DFT results

Crystal & System & Theory & Remark & Result \\
\hline
the reaction Co(CH2CHCH2)(CO)3* → Co(CH2CHCH)(CO)3* + H* on Co/Si-terminated CoSi(100) & - & harmonic transition-state theory on r2SCAN+rVV10//rev-vdW-DF2 & the same calculation in rev-vdW-DF2 missed its lab check on barriers; the energy of spin polarization is rev-vdW-DF2's; the slab's lower magnetic state isn't used & log10 of the forward rate constant in s⁻¹ (200 °C) 8.7; log10 of the forward rate constant in s⁻¹ (300 °C) 9.6; log10 of the forward rate constant in s⁻¹ (400 °C) 10.3; log10 of the backward rate constant in s⁻¹ (300 °C, per site at unit coverages) 5.8; log10 of the reaction probability per collision from the gas (300 °C) 0.0 \\
C2H2* + O* -> CHC* + OH* on Ru (10-11) & - & harmonic transition-state theory on RPBE//rev-vdW-DF2 & - & log10 of the forward rate constant in s⁻¹ (200 °C, per site at unit coverages) -0.3; log10 of the forward rate constant in s⁻¹ (300 °C, per site at unit coverages) 2.1; log10 of the forward rate constant in s⁻¹ (400 °C, per site at unit coverages) 3.7; log10 of the backward rate constant in s⁻¹ (300 °C, per site at unit coverages) 5.1 \\
CoF2(ads) → CoF(ads) + F(ads) on the Co(0001) surface & - & harmonic transition-state theory on r2SCAN+rVV10//rev-vdW-DF2 & the same calculation in rev-vdW-DF2 missed its lab check on barriers & log10 of the forward rate constant in s⁻¹ (200 °C) 11.2; log10 of the forward rate constant in s⁻¹ (300 °C) 11.6; log10 of the forward rate constant in s⁻¹ (400 °C) 11.9; log10 of the backward rate constant in s⁻¹ (300 °C, per site at unit coverages) 8.7 \\
the reaction CH2CHCHC* → CHCHCHC* + H* on Ir(211) & - & harmonic transition-state theory on optB88-vdW//rev-vdW-DF2 & the same calculation in rev-vdW-DF2 missed its lab check on barriers & log10 of the forward rate constant in s⁻¹ (200 °C) 8.3; log10 of the forward rate constant in s⁻¹ (300 °C) 9.1; log10 of the forward rate constant in s⁻¹ (400 °C) 9.6; log10 of the backward rate constant in s⁻¹ (300 °C, per site at unit coverages) 6.0 \\
reaction Al(MeCp)(CH3)* → Al(MeCp)* + CH3* on Al/Sc-terminated Al3Sc(111) & - & harmonic transition-state theory on optB88-vdW//rev-vdW-DF2 & the same calculation in rev-vdW-DF2 missed its lab check on barriers & log10 of the forward rate constant in s⁻¹ (200 °C) 5.1; log10 of the forward rate constant in s⁻¹ (300 °C) 6.4; log10 of the forward rate constant in s⁻¹ (400 °C) 7.4; log10 of the backward rate constant in s⁻¹ (300 °C, per site at unit coverages) 6.0 \\
reaction SiCH3* + H* → CH4* + Si* on Si-terminated C49-TiSi2(021) (axes a < c < b) & - & harmonic transition-state theory on RPBE//rev-vdW-DF2 & - & log10 of the forward rate constant in s⁻¹ (200 °C, per site at unit coverages) -7.7; log10 of the forward rate constant in s⁻¹ (300 °C, per site at unit coverages) -4.0; log10 of the forward rate constant in s⁻¹ (400 °C, per site at unit coverages) -1.4; log10 of the backward rate constant in s⁻¹ (300 °C, per site at unit coverages) -3.1 \\
Langmuir–Hinshelwood reaction between H2O* and Cl* giving HCl* and OH* on Mo/N-terminated beta-Mo2N(001) & - & harmonic transition-state theory on r2SCAN+rVV10//rev-vdW-DF2 & the same calculation in rev-vdW-DF2 missed its lab check on barriers; a lower minimum lies just before the saddle & log10 of the forward rate constant in s⁻¹ (200 °C, per site at unit coverages) -0.9; log10 of the forward rate constant in s⁻¹ (300 °C, per site at unit coverages) 1.5; log10 of the forward rate constant in s⁻¹ (400 °C, per site at unit coverages) 3.2 \\
reaction MoH2Cp2* → MoH2(cyclo[CCHCHCHCH])(Cp)* + H* on Mo(110) precovered with 4.6 H per nm² & supercell area of 1.75 nm² & harmonic transition-state theory on optB88-vdW//rev-vdW-DF2 & the same calculation in rev-vdW-DF2 missed its lab check on clean surfaces' barriers; may be too fast, as any rise to the separated fragments isn't counted & log10 of the forward rate constant in s⁻¹ (200 °C) 4.0; log10 of the forward rate constant in s⁻¹ (300 °C) 5.6; log10 of the forward rate constant in s⁻¹ (400 °C) 6.7; log10 of the reaction probability per collision from the gas (300 °C, if the layer doesn't block it) 0.0 \\
reaction Ni(acac)2* → Ni(CH3C(O)CC(CH3)O)(acac)* + H* on Al/Ni-terminated NiAl(110) precovered with 7.3 CH3 per nm² & 1.64 nm² cell, acac: acetylacetonate & harmonic transition-state theory on r2SCAN+rVV10//rev-vdW-DF2 & the same calculation in rev-vdW-DF2 missed its lab check on clean surfaces' barriers; may be too fast, as any rise to the separated fragments isn't counted & log10 of the forward rate constant in s⁻¹ (200 °C) -9.6; log10 of the forward rate constant in s⁻¹ (300 °C) -6.0; log10 of the forward rate constant in s⁻¹ (400 °C) -3.4; log10 of the reaction probability per collision from the gas (300 °C, if the layer doesn't block it) -15.2 \\
reaction Mo((CH3)3CN)(N(CH3)2)2* → Mo((CH3)3CN)(N(CH3)2)* + N(CH3)2* on Si-terminated hexagonal MoSi2(10-11) & - & harmonic transition-state theory on optB88-vdW//rev-vdW-DF2 & the same calculation in rev-vdW-DF2 missed its lab check on barriers; only an estimate, as no saddle converged & log10 of the forward rate constant in s⁻¹ (200 °C) 9.4; log10 of the forward rate constant in s⁻¹ (300 °C) 10.1; log10 of the forward rate constant in s⁻¹ (400 °C) 10.5; log10 of the backward rate constant in s⁻¹ (300 °C, per site at unit coverages) 4.9 \\
BHCl(ads) → BH(ads) + Cl(ads) on the Rh(111) surface & - & harmonic transition-state theory on rev-vdW-DF2 & this method missed its lab check on barriers & log10 of the forward rate constant in s⁻¹ (200 °C) 11.6; log10 of the forward rate constant in s⁻¹ (300 °C) 11.7; log10 of the forward rate constant in s⁻¹ (400 °C) 11.9; log10 of the backward rate constant in s⁻¹ (300 °C, per site at unit coverages) 4.8 \\
reaction Cu(CH3N(CH3)CH2C(CH3)O)* → Cu* + CH3N(CH3)CH2C(CH3)O* on Al-terminated θ-CuAl2(001) & - & harmonic transition-state theory on rev-vdW-DF2 & this method missed its lab check on barriers; the saddle has no imaginary mode on a rigid slab & log10 of the forward rate constant in s⁻¹ (200 °C) 8.9; log10 of the forward rate constant in s⁻¹ (300 °C) 9.6; log10 of the forward rate constant in s⁻¹ (400 °C) 10.0 \\
the reaction CH3C(CH3)N* → CH3C(CH2)N* + H* on W(110) & - & harmonic transition-state theory on rev-vdW-DF2 & this method missed its lab check on barriers & log10 of the forward rate constant in s⁻¹ (200 °C) 8.0; log10 of the forward rate constant in s⁻¹ (300 °C) 8.9; log10 of the forward rate constant in s⁻¹ (400 °C) 9.5; log10 of the backward rate constant in s⁻¹ (300 °C, per site at unit coverages) 2.2 \\
Al(C2H5)2* + TiBr4* -> Al(C2H5)2Br* + TiBr3* on Al-terminated Al3Ti (110) & - & harmonic transition-state theory on r2SCAN+rVV10//rev-vdW-DF2 & the same calculation in rev-vdW-DF2 missed its lab check on barriers; may include the slab's own magnetism; the program warned about an electronic state; a reactant or product has no intact minimum & log10 of the forward rate constant in s⁻¹ (200 °C, per site at unit coverages) 8.5; log10 of the forward rate constant in s⁻¹ (300 °C, per site at unit coverages) 9.2; log10 of the forward rate constant in s⁻¹ (400 °C, per site at unit coverages) 9.6 \\
the reaction Al(CH3)I2* → AlI2* + CH3* on Al-terminated γ-TiAl(110) & - & harmonic transition-state theory on r2SCAN+rVV10//rev-vdW-DF2 & the same calculation in rev-vdW-DF2 missed its lab check on barriers; the slab's lower magnetic state isn't used & log10 of the forward rate constant in s⁻¹ (200 °C) 9.4; log10 of the forward rate constant in s⁻¹ (300 °C) 9.9; log10 of the forward rate constant in s⁻¹ (400 °C) 10.2; log10 of the backward rate constant in s⁻¹ (300 °C, per site at unit coverages) 11.2; log10 of the reaction probability per collision from the gas (300 °C) 0.0 \\
CH3NCCH2* → CH3NCCH* + H* on the Al-terminated RuAl(100) surface & - & harmonic transition-state theory on optB88-vdW//rev-vdW-DF2 & the same calculation in rev-vdW-DF2 missed its lab check on barriers & log10 of the forward rate constant in s⁻¹ (200 °C) -2.7; log10 of the forward rate constant in s⁻¹ (300 °C) 0.1; log10 of the forward rate constant in s⁻¹ (400 °C) 2.1; log10 of the backward rate constant in s⁻¹ (300 °C, per site at unit coverages) 4.8; log10 of the reaction probability per collision from the gas (300 °C) 0.0 \\